Compound, Symmetry, System, Method, Remark, Result
As2BaMg, Fmm2, holes in the valence band, r2SCAN + spin-orbit coupling, "The undoped crystal's own electrons and holes change the coefficient by 10 μV/K or more up to 10²⁰ per cm³ at 300 K, up to 10²¹ at 600 K and up to 10²¹ at 900 K, and the second set's often at heavier doping and lower temperature too. Those values, of which some even have their sign reversed, hang on the gap, and on giving electrons and holes the same relaxation time. r2SCAN usually makes a gap too narrow. HSE06 gives these bands a gap of 0.12 eV", 300 K Seebeck coefficient when doped to 1e+18 carriers per cubic centimeter -108 μV K⁻¹; 300 K Seebeck coefficient when doped to 1e+19 carriers per cubic centimeter -117 μV K⁻¹; 300 K Seebeck coefficient when doped to 1e+20 carriers per cubic centimeter -77 μV K⁻¹; 300 K Seebeck coefficient when doped to 1e+21 carriers per cubic centimeter 106 μV K⁻¹
BaPdS2, Cmcm, electrons, HSE06 + spin-orbit coupling, -, 300 K Seebeck coefficient when doped to 1e+18 carriers per cubic centimeter -411 μV K⁻¹; 300 K Seebeck coefficient when doped to 1e+19 carriers per cubic centimeter -220 μV K⁻¹; 300 K Seebeck coefficient when doped to 1e+20 carriers per cubic centimeter -77 μV K⁻¹; 300 K Seebeck coefficient when doped to 1e+21 carriers per cubic centimeter -68 μV K⁻¹
O5V2, Cmcm, conduction-band electrons, r2SCAN + spin-orbit coupling, -, 300 K Seebeck coefficient when doped to 1e+18 carriers per cubic centimeter -690 μV K⁻¹; 300 K Seebeck coefficient when doped to 1e+19 carriers per cubic centimeter -492 μV K⁻¹; 300 K Seebeck coefficient when doped to 1e+20 carriers per cubic centimeter -296 μV K⁻¹; 300 K Seebeck coefficient when doped to 1e+21 carriers per cubic centimeter -113 μV K⁻¹
cubic O8Ti3Zn2, -, holes in the valence band, HSE06 + spin-orbit coupling, -, 300 K Seebeck coefficient when doped to 1e+18 carriers per cubic centimeter 714 μV K⁻¹; 300 K Seebeck coefficient when doped to 1e+19 carriers per cubic centimeter 516 μV K⁻¹; 300 K Seebeck coefficient when doped to 1e+20 carriers per cubic centimeter 319 μV K⁻¹; 300 K Seebeck coefficient when doped to 1e+21 carriers per cubic centimeter 131 μV K⁻¹
Cd2SSe2Zn, Cmc2_1, conduction-band electrons, r2SCAN + spin-orbit coupling, -, 300 K Seebeck coefficient when doped to 1e+18 carriers per cubic centimeter -238 μV K⁻¹; 300 K Seebeck coefficient when doped to 1e+19 carriers per cubic centimeter -84 μV K⁻¹; 300 K Seebeck coefficient when doped to 1e+20 carriers per cubic centimeter -23 μV K⁻¹
HfSnO4, I41md, electrons, HSE06 + spin-orbit coupling, -, 300 K Seebeck coefficient when doped to 1e+18 carriers per cubic centimeter -358 μV K⁻¹; 300 K Seebeck coefficient when doped to 1e+19 carriers per cubic centimeter -172 μV K⁻¹; 300 K Seebeck coefficient when doped to 1e+20 carriers per cubic centimeter -49 μV K⁻¹
CuAl3P2Se2, P-4m2, electrons, r2SCAN + spin-orbit coupling, "The undoped crystal's own electrons and holes change the coefficient by 10 μV/K or more up to 10¹⁸ per cm³ at 900 K, and the second set's often at heavier doping and lower temperature too. Those values hang on the gap, and on giving electrons and holes the same relaxation time. r2SCAN usually makes a gap too narrow. HSE06 gives these bands a gap of 1.87 eV", 300 K Seebeck coefficient when doped to 1e+18 carriers per cubic centimeter -475 μV K⁻¹; 300 K Seebeck coefficient when doped to 1e+19 carriers per cubic centimeter -280 μV K⁻¹; 300 K Seebeck coefficient when doped to 1e+20 carriers per cubic centimeter -112 μV K⁻¹; 300 K Seebeck coefficient when doped to 1e+21 carriers per cubic centimeter -29 μV K⁻¹
GeS2Se2Sr2, Ama2, holes in the valence band, r2SCAN + spin-orbit coupling, -, 300 K Seebeck coefficient when doped to 1e+18 carriers per cubic centimeter 606 μV K⁻¹; 300 K Seebeck coefficient when doped to 1e+19 carriers per cubic centimeter 410 μV K⁻¹; 300 K Seebeck coefficient when doped to 1e+20 carriers per cubic centimeter 227 μV K⁻¹; 300 K Seebeck coefficient when doped to 1e+21 carriers per cubic centimeter 83 μV K⁻¹
Ag2CdSSnTe3, Cm, conduction-band electrons, r2SCAN + spin-orbit coupling, "The undoped crystal's own electrons and holes change the coefficient by 10 μV/K or more up to 10¹⁸ per cm³ at 600 K and up to 10¹⁹ at 900 K, and the second set's often at heavier doping and lower temperature too. Those values hang on the gap, and on giving electrons and holes the same relaxation time. r2SCAN usually makes a gap too narrow. HSE06 gives these bands a gap of 0.57 eV", 300 K Seebeck coefficient when doped to 1e+18 carriers per cubic centimeter -187 μV K⁻¹; 300 K Seebeck coefficient when doped to 1e+19 carriers per cubic centimeter -74 μV K⁻¹; 300 K Seebeck coefficient when doped to 1e+20 carriers per cubic centimeter -49 μV K⁻¹
Li6O6Te, R-3, conduction-band electrons, HSE06 + spin-orbit coupling, -, 300 K Seebeck coefficient when doped to 1e+18 carriers per cubic centimeter -424 μV K⁻¹; 300 K Seebeck coefficient when doped to 1e+19 carriers per cubic centimeter -232 μV K⁻¹; 300 K Seebeck coefficient when doped to 1e+20 carriers per cubic centimeter -79 μV K⁻¹
Be4CdTe5, I-4m2, conduction-band electrons, HSE06 + spin-orbit coupling, -, 300 K Seebeck coefficient when doped to 1e+18 carriers per cubic centimeter -435 μV K⁻¹; 300 K Seebeck coefficient when doped to 1e+19 carriers per cubic centimeter -240 μV K⁻¹; 300 K Seebeck coefficient when doped to 1e+20 carriers per cubic centimeter -100 μV K⁻¹; 300 K Seebeck coefficient when doped to 1e+21 carriers per cubic centimeter -47 μV K⁻¹
spinel Se4Y2Zn, -, conduction-band electrons, r2SCAN + spin-orbit coupling, "The undoped crystal's own electrons and holes change the coefficient by 10 μV/K or more up to 10¹⁸ per cm³ at 600 K and up to 10¹⁹ at 900 K, and the second set's often at heavier doping and lower temperature too. Those values hang on the gap, and on giving electrons and holes the same relaxation time. r2SCAN usually makes a gap too narrow. HSE06 gives these bands a gap of 0.91 eV", 300 K Seebeck coefficient when doped to 1e+18 carriers per cubic centimeter -292 μV K⁻¹; 300 K Seebeck coefficient when doped to 1e+19 carriers per cubic centimeter -122 μV K⁻¹; 300 K Seebeck coefficient when doped to 1e+20 carriers per cubic centimeter -35 μV K⁻¹
ordered In0.5Al0.5P, P-4m2, holes in the valence band, r2SCAN + spin-orbit coupling, -, 300 K Seebeck coefficient when doped to 1e+18 carriers per cubic centimeter 488 μV K⁻¹; 300 K Seebeck coefficient when doped to 1e+19 carriers per cubic centimeter 297 μV K⁻¹; 300 K Seebeck coefficient when doped to 1e+20 carriers per cubic centimeter 133 μV K⁻¹; 300 K Seebeck coefficient when doped to 1e+21 carriers per cubic centimeter 52 μV K⁻¹
Ag3InO8P2, C2/m, conduction-band electrons, r2SCAN + spin-orbit coupling, -, 300 K Seebeck coefficient when doped to 1e+18 carriers per cubic centimeter -388 μV K⁻¹; 300 K Seebeck coefficient when doped to 1e+19 carriers per cubic centimeter -199 μV K⁻¹; 300 K Seebeck coefficient when doped to 1e+20 carriers per cubic centimeter -61 μV K⁻¹
AlBCu2S4, I-4, holes in the valence band, HSE06 + spin-orbit coupling, -, 300 K Seebeck coefficient when doped to 1e+18 carriers per cubic centimeter 586 μV K⁻¹; 300 K Seebeck coefficient when doped to 1e+19 carriers per cubic centimeter 391 μV K⁻¹; 300 K Seebeck coefficient when doped to 1e+20 carriers per cubic centimeter 222 μV K⁻¹; 300 K Seebeck coefficient when doped to 1e+21 carriers per cubic centimeter 111 μV K⁻¹
AgHoSn, P6_3mc, holes in the valence band, r2SCAN + spin-orbit coupling, "The undoped crystal's own electrons and holes change the coefficient by 10 μV/K or more up to 10²⁰ per cm³ at 300 K, up to 10²⁰ at 600 K and up to 10²¹ at 900 K, and the second set's often at heavier doping and lower temperature too. Those values, of which some even have their sign reversed, hang on the overlap, and on giving electrons and holes the same relaxation time. r2SCAN can close a real gap. In the DFT code and without spin-orbit coupling, HSE06 gives these bands no gap", 300 K Seebeck coefficient when doped to 1e+18 carriers per cubic centimeter -14 μV K⁻¹; 300 K Seebeck coefficient when doped to 1e+19 carriers per cubic centimeter -14 μV K⁻¹; 300 K Seebeck coefficient when doped to 1e+20 carriers per cubic centimeter -14 μV K⁻¹; 300 K Seebeck coefficient when doped to 1e+21 carriers per cubic centimeter 8 μV K⁻¹
InPSeS3, P1, holes, HSE06 + spin-orbit coupling, -, 300 K Seebeck coefficient when doped to 1e+18 carriers per cubic centimeter 470 μV K⁻¹; 300 K Seebeck coefficient when doped to 1e+19 carriers per cubic centimeter 277 μV K⁻¹; 300 K Seebeck coefficient when doped to 1e+20 carriers per cubic centimeter 117 μV K⁻¹; 300 K Seebeck coefficient when doped to 1e+21 carriers per cubic centimeter 69 μV K⁻¹
Mg2Sb2Sr, P-3m1, holes in the valence band, HSE06 + spin-orbit coupling, -, 300 K Seebeck coefficient when doped to 1e+18 carriers per cubic centimeter 430 μV K⁻¹; 300 K Seebeck coefficient when doped to 1e+19 carriers per cubic centimeter 236 μV K⁻¹; 300 K Seebeck coefficient when doped to 1e+20 carriers per cubic centimeter 83 μV K⁻¹; 300 K Seebeck coefficient when doped to 1e+21 carriers per cubic centimeter 23 μV K⁻¹
K2O3S, P-3m1, conduction-band electrons, r2SCAN + spin-orbit coupling, -, 300 K Seebeck coefficient when doped to 1e+18 carriers per cubic centimeter -655 μV K⁻¹; 300 K Seebeck coefficient when doped to 1e+19 carriers per cubic centimeter -458 μV K⁻¹; 300 K Seebeck coefficient when doped to 1e+20 carriers per cubic centimeter -267 μV K⁻¹; 300 K Seebeck coefficient when doped to 1e+21 carriers per cubic centimeter -118 μV K⁻¹
BaFS2Sc, P4/mmm, holes in the valence band, HSE06 + spin-orbit coupling, -, 300 K Seebeck coefficient when doped to 1e+18 carriers per cubic centimeter 448 μV K⁻¹; 300 K Seebeck coefficient when doped to 1e+19 carriers per cubic centimeter 255 μV K⁻¹; 300 K Seebeck coefficient when doped to 1e+20 carriers per cubic centimeter 98 μV K⁻¹; 300 K Seebeck coefficient when doped to 1e+21 carriers per cubic centimeter 40 μV K⁻¹
Ba3CrO6, Cmc21, holes, r2SCAN + spin-orbit coupling, "The undoped crystal's own electrons and holes change the coefficient by 10 μV/K or more up to 10¹⁸ per cm³ at 600 K and up to 10¹⁹ at 900 K, and the second set's often at heavier doping and lower temperature too. Those values hang on the gap, and on giving electrons and holes the same relaxation time. r2SCAN usually makes a gap too narrow. HSE06 gives these bands a gap of 1.86 eV", 300 K Seebeck coefficient when doped to 1e+18 carriers per cubic centimeter 697 μV K⁻¹; 300 K Seebeck coefficient when doped to 1e+19 carriers per cubic centimeter 498 μV K⁻¹; 300 K Seebeck coefficient when doped to 1e+20 carriers per cubic centimeter 298 μV K⁻¹; 300 K Seebeck coefficient when doped to 1e+21 carriers per cubic centimeter 81 μV K⁻¹
cubic Rb2S, -, holes in the valence band, r2SCAN + spin-orbit coupling, -, 300 K Seebeck coefficient when doped to 1e+18 carriers per cubic centimeter 817 μV K⁻¹; 300 K Seebeck coefficient when doped to 1e+19 carriers per cubic centimeter 618 μV K⁻¹; 300 K Seebeck coefficient when doped to 1e+20 carriers per cubic centimeter 420 μV K⁻¹; 300 K Seebeck coefficient when doped to 1e+21 carriers per cubic centimeter 222 μV K⁻¹
Ag2CdSe2SiTe2, C2, conduction-band electrons, HSE06 + spin-orbit coupling, -, 300 K Seebeck coefficient when doped to 1e+18 carriers per cubic centimeter -236 μV K⁻¹; 300 K Seebeck coefficient when doped to 1e+19 carriers per cubic centimeter -84 μV K⁻¹; 300 K Seebeck coefficient when doped to 1e+20 carriers per cubic centimeter -27 μV K⁻¹
Cu2Ga2S3Se, C2, conduction-band electrons, HSE06 + spin-orbit coupling, -, 300 K Seebeck coefficient when doped to 1e+18 carriers per cubic centimeter -274 μV K⁻¹; 300 K Seebeck coefficient when doped to 1e+19 carriers per cubic centimeter -107 μV K⁻¹; 300 K Seebeck coefficient when doped to 1e+20 carriers per cubic centimeter -29 μV K⁻¹